First-principles data

## Ba4SnH10 in I4/m
DFT-PBEsol results
m$_h$* (harmonic average over directions): 0.518 mₑ

## InAl$_5$N$_6$ in P3m1
GLLB-SC results
remark: doubtful: the differences between the cells may be largely numerical noise or rounding
m$_h$* (harmonic average over directions): 0.989 mₑ

## Al$_2$AgAuO$_4$ in P-6m2
WC results
m$_h$* (harmonic average over directions): 0.462 mₑ

## boron monoselenide in Fmm2
mTASK results
m$_h$* (harmonic average over directions): 0.785 mₑ
median photon energy hν for optical transitions: 7.570 eV

## C$_{14}$H$_{24}$Si$_2$ in C2/m
mTASK results
remark: doubtful
m$_h$* (harmonic average over directions): 4.117 mₑ

## B8 barium oxide, at 8 GPa
DFT (LDA) results
remark: doubtful
m$_h$* (harmonic average over directions): 1.026 mₑ

## Ga4BP5 in R3m
AK13 results
m$_h$* (harmonic average over directions): 0.283 mₑ

## phosphoric acid in Cm, at 2 GPa
DFT (LDA) results
remark: doubtful: it relaxed to a cell whose proportions differ from the given one's by over 8%
m$_h$* (harmonic average over directions): 2.052 mₑ

## Rb$_3$TlNa$_2$Li$_2$Te$_4$ in Fmm2
DFT-PBEsol results
m$_h$* (harmonic average over directions): 0.852 mₑ

## CFN in I4mm
TASK results
remark: doubtful
m$_h$* (harmonic average over directions): 4.574 mₑ

## Föppl-structure lithium peroxide, under biaxial strain of -4.5% in the (10-10) plane, other dimensions fixed
DFT-r2SCAN results
remark: doubtful
m$_h$* (harmonic average over directions): 1.943 mₑ

## SrPbZr$_3$O$_8$ in Cm
DFT (LDA) results
remark: doubtful
m$_h$* (harmonic average over directions): 1.338 mₑ

## Cd$_4$SSe$_2$Te in P-4m2, ε_[001] = -0.5%, uniaxial
DFT-r2SCAN results
m$_h$* (harmonic average over directions): 0.256 mₑ
E$_{strain}$: 0.058 meV atom⁻¹
uniaxial tensile stress (negative in compression): -0.111 GPa

## calcium-ferrite-type CaGa$_2$O$_4$
DFT-r2SCAN results
remark: doubtful
m$_h$* (harmonic average over directions): 2.946 mₑ

## CuGa$_2$PS$_2$ in I-4m2, ε_[001] = +4.5%, uniaxial
DFT-PBEsol results
m$_h$* (harmonic average over directions): 0.261 mₑ

## Sr3CaCd4O8 in Pm, on the lattice of Sr3CaZn4O8
DFT-r2SCAN results
m$_h$* (harmonic average over directions): 1.384 mₑ